We ran transition-state theory on rev-vdW-DF2//r2SCAN+rVV10 on the reaction Ru(PhEt)(Et-chd) → Ru(PhEt)* + Et-chd* (Ru(PhEt)(Et-chd) = (1-ethyl-1,4-cyclohexadiene)(ethylbenzene)ruthenium) at a full inhibitor layer of aniline (bound by aniline → C6H6N* + ½ H2; 5.4 per nm²), less one molecule per cell, on Cu (111), bare (1.48 nm² cell, gas at 10 Pa) (remark: not checked against measurements; a surface atom is drawn up, over an unknown barrier; from a constrained structure, not a true saddle; the final products' energy is unknown; the inhibitors move aside, over an unknown barrier; with estimated vibrations) and found that its log10 of the net rate per site in s⁻¹ at 150 °C, ignoring competing reactions is -32.3, its log10 of the net rate per site in s⁻¹ at 250 °C, ignoring competing reactions is -26.0 and its log10 of the net rate per site in s⁻¹ at 350 °C, ignoring competing reactions is -21.7.